Computed values

[DFT-r2SCAN] trigonal Pt2AgH (P3m1): calculated Eg = 0.00 eV
[r2SCAN, of the electrons alone, at long wavelengths] rhombohedral Na2CuSbCl6 (R3): birefringence Δn = 0.111, refractive index = 1.876
[DFT-r2SCAN] triclinic LiMoO2 (P-1): density ρ = 6.09 g cm⁻³, energy relative to competing phases = -16 meV atom⁻¹, cohesive energy = 5.32 eV atom⁻¹
[r2SCAN+rVV10] YBrF (P4/nmm): density ρ = 5.21 g cm⁻³, energy relative to competing phases = 309 meV atom⁻¹, cohesive energy = 4.93 eV atom⁻¹, electronic DOS g(EF) = 0.36 per eV per atom
[r2SCAN+rVV10] rhombohedral Pb2BiF4 (R3m): total magnetic moment per atom = 0.00 μB/atom
[r2SCAN, fully quasi-harmonic] rhombohedral KLaO2 (R-3m): mean linear thermal expansion coefficient at 300 K within the full quasi-harmonic approximation (r2SCAN) = 16.1 10⁻⁶/K
[r2SCAN+rVV10, averaged at 300 K] tolovkite (IrSbS) (P2_13): average effective mass of holes = 0.54 mₑ
[r2SCAN+rVV10] orthorhombic CaI2·H2O (Imm2): density ρ = 4.01 g cm⁻³, energy relative to competing phases = 29 meV atom⁻¹, cohesive energy = 3.56 eV atom⁻¹
[Boltzmann equation in PBEsol] layered LiRhO2 (R-3m), temperature: 300: average lattice thermal conductivity at 300 K from the Boltzmann transport equation (PBEsol) = 5.71 W/(m K)
[DFT-r2SCAN] orthorhombic NaIr2B2 (Fddd): density ρ = 9.99 g cm⁻³, energy relative to competing phases = -24 meV atom⁻¹, cohesive energy = 5.94 eV atom⁻¹, electronic DOS g(EF) = 0.22 per eV per atom
[DFT-r2SCAN] tetragonal ZrGa2Al (I4/mmm): density ρ = 6.27 g cm⁻³, energy relative to competing phases = -13 meV atom⁻¹, cohesive energy = 4.30 eV atom⁻¹, electronic DOS g(EF) = 0.21 per eV per atom
[DFT-r2SCAN] BaCO3 (P6322): total magnetic moment per atom = 0.00 μB/atom
[r2SCAN+rVV10] Tl2Te4Br (Cmmm): formation energy = -0.30 eV atom⁻¹
[r2SCAN+rVV10] orthorhombic Li6Ba2Au (Cmcm): density ρ = 3.39 g cm⁻³, energy relative to competing phases = 13 meV atom⁻¹, cohesive energy = 2.16 eV atom⁻¹, electronic DOS g(EF) = 0.51 per eV per atom
[the Bethe-Salpeter equation (on r2SCAN's bands)] Sn2OF2 (C2/m), gap: HSE06: S1 exciton binding energy (BSE) = 0.431 eV, energy of the first bright exciton relative to the lowest singlet exciton = 31 meV, energy spacing from the lowest singlet exciton (S1) to the first nondark one = 31 meV, total oscillator strength f_tot of the first bright exciton = 2.43 per nm³, lowest bright exciton oscillator strength for optimally polarised light = 7.3 per nm³, ΔEST = 579.8 meV
[DFT-r2SCAN] cubic PdAsTe (P2_13): volume per atom = 21.5 Å³/atom
[DFT-r2SCAN] orthorhombic Sc3P (Pnma): volume per atom = 20.6 Å³/atom
[r2SCAN+rVV10] cubic Ac4Bi3Po (Pm-3m): density ρ = 9.01 g cm⁻³, cohesive energy = 4.54 eV atom⁻¹, electronic DOS g(EF) = 0.273 per eV per atom
[HSE06+D3] triclinic Cd2HfCl6 (P-1): total magnetic moment per atom = 0.00 μB/atom
[DFT-HSE06] orthorhombic Pb2SnF6 (Pnma): calculated Eg = 4.54 eV
[DFT-r2SCAN] orthorhombic MoRuSi (Pnma): current spin polarization (I_maj − I_min)/(I_maj + I_min) = 0.0 %, smallest principal value of the plasma frequency tensor = 2.05 eV, ωp (maximum over directions) = 2.46 eV, ρλ = 24.9 10⁻¹⁶ Ω m², best-axis resistivity scaling figure of merit ρ0 × λ = 22.1 10⁻¹⁶ Ω m², ρ0λ along the worst transport axis = 29.0 10⁻¹⁶ Ω m²
[a fit to the RPA's screening (on r2SCAN's bands)] cubic potassium dichloroiodate(I) (Pa-3): range-separation parameter of the model dielectric function = 1.21 Å⁻¹
[DFT-r2SCAN] tetragonal HfZrPdH2 (I4mm): volume per atom = 12.7 Å³/atom
[DFT-HSE06] Na4Cd2As2O (I4/mmm): total magnetic moment per atom = 0.00 μB/atom
[r2SCAN+rVV10] monoclinic SiClF2 (P2_1/c): density ρ = 2.20 g cm⁻³, energy relative to competing phases = 40 meV atom⁻¹, cohesive energy = 4.53 eV atom⁻¹
[DFT-r2SCAN] cubic TiCu2Zn (Fm-3m): intrinsic resistivity at 300 K = 16.6 μΩ cm
[the Bethe-Salpeter equation (on r2SCAN's bands, from G0W0's gap)] trigonal SnB2O3F2 (P31m), gap: G0W0: calculated lowest dipole-allowed excitonic transition energy (using the G_0W_0 gap) = 6.55 eV
[r2SCAN+rVV10] orthorhombic silicon(II) bromide (Cmcm): formation energy = -0.69 eV atom⁻¹
[DFT-PBEsol] cubic ScAg2Al (Fm-3m): minimum eigenvalue of the electron-phonon resistivity tensor ρe-ph at 300 K = 18.10 μΩ cm, maximum-to-minimum directional resistivity ratio = 1.00, phonon contribution to the electrical resistivity at 77 K (Ziman formula) = 3.41 μΩ cm, phonon-limited TCR at 300 K = 0.35 % per K, electron momentum relaxation time at 300 K (Drude model) = 11.4 fs, DFT-PBEsol intraband plasma frequency = 4.86 eV
[r2SCAN+rVV10] trigonal Ga4SeS3 (P3m1): calculated Eg = 1.76 eV
[DFT-r2SCAN] trigonal Tl3Cu2Se3 (P3m1): density ρ = 7.95 g cm⁻³, cohesive energy = 3.02 eV atom⁻¹, electronic DOS g(EF) = 0.317 per eV per atom
[r2SCAN+rVV10] tetragonal La4H9 (P4/mmm): current spin polarization (I_maj − I_min)/(I_maj + I_min) = 0.0 %, square root of the Fermi-surface average of v_F² = 4.40 10⁵ m/s, smallest principal value of the plasma frequency tensor = 1.19 eV, ρλ = 28.5 10⁻¹⁶ Ω m², best-axis resistivity scaling figure of merit ρ0 × λ = 20.3 10⁻¹⁶ Ω m², ρ0λ along the worst transport axis = 146.8 10⁻¹⁶ Ω m²